| Formula | Space group | Case | Functional | Theoretical band gap [eV] |
|---|---|---|---|---|
| WO2 | P42/mnm | on the lattice of GeO2 | LDA | 0.0 |